Q: What does optB88-vdW//r2SCAN+rVV10 give for the reaction O-H* + WF6 → O-WF5* + HF on methylated amorphous SiO2 (a model of SiOCH), with 2.8 Si-CH3 and 1.4 OH per nm² (1.45 nm² cell) (remark: not checked against measurements; one patch of a glass that a learned potential made; the slab may have a lower form)?
A: The reaction energy (from the separated reactants to the adsorbed products) is -0.39 eV, the reaction energy (from the separated reactants to the separated products) is -0.27 eV and the desorption energy of the gaseous product is 0.13 eV.

Q: What does r2SCAN+rVV10//rev-vdW-DF2 give for BH₂* dissociation to BH* + H* at the (211) surface of rhodium (remark: not checked against measurements; the slab's lower magnetic state isn't used)?
A: The reaction energy (each species adsorbed separately) is -0.53 eV.

Q: What does HSE06-D3(BJ)//r2SCAN+rVV10 give for the reaction Ru(dmbd)(CO)3 → C9H9O3Ru* + H* (by C-H scission; Ru(dmbd)(CO)3 = tricarbonyl(2,3-dimethylbutadiene)ruthenium) on model of the native oxide film on cobalt, wurtzite CoO(0001) with bridging OH at a surface density of 5.7 nm⁻² (1.40 nm² cell) (remark: not checked against measurements)?
A: The reaction energy (from the separated reactants to the adsorbed products) is -0.10 eV.

Q: What does r2SCAN+rVV10//rev-vdW-DF2 give for the surface dissociation step C₂H₂(ad) → 2 CH(ad) on tungsten(110) (remark: not checked against measurements)?
A: The reaction energy (each species adsorbed separately) is -0.34 eV.

Q: What does r2SCAN+rVV10 give for the reaction O-[C4H12NSi]* + MoO2Cl2 → O-MoOCl2(O[C4H12NSi])* at a full inhibitor layer of bis(dimethylamino)dimethylsilane (bound by SiMe2(NMe2)2 + H* → SiC4H12N* + C2H7N; 1.8 per nm²), less one molecule per cell, on a-Al₂O₃ (7.2 OH/nm²) (1.11 nm² cell) (remark: not checked against measurements; one patch of a glass that a learned potential made; other bonds change too; the slab has a lower form)?
A: The reaction energy (from the separated reactants to the adsorbed products) is -1.08 eV.

Task: estimate the r2SCAN+rVV10//rev-vdW-DF2 result for SiH₂N(CH₃)₂* → N(CH₃)₂* + SiH₂* on Ni-terminated δ-Ni₂Si(100) (lattice parameters b < a < c) (remark: not checked against measurements).
Answer: reaction energy (each species adsorbed separately) 0.61 eV

Q: What does rev-vdW-DF2 give for the reaction CH3C(C)CHCCH3* → CH3C(C)CHCCH2* + H* on Ru(0001) (remark: not checked against measurements)?
A: The reaction energy (each species adsorbed separately) is -0.28 eV.

Q: What does RPBE//rev-vdW-DF2 give for the reaction cyclo[CCHCHCHCH]* → CHCHCHCHC* on Ru/Si-terminated CsCl-type RuSi(110) (remark: not checked against measurements; the surface itself rearranges)?
A: The reaction energy (each species adsorbed separately) is 0.22 eV.